Computed values

PBEsol on HSE06 geometries predicts that Cd on Si's site in 4H-SiC (P63mc) (4H polytype, charge -1, spin 1/2, on the hexagonal site of Si, about C1 symmetry, nucleus: Si with 4 C at 1.85 to 1.89 Å, 1.85 Å from the atom with the most spin) (remark: the isotropic part lacks core polarization) has a ²⁹Si isotropic hf coupling (Axx + Ayy + Azz)/3 of 16.6 MHz and an anisotropic ²⁹Si hyperfine constant b (A∥ = a + 2b) of -1.25 MHz.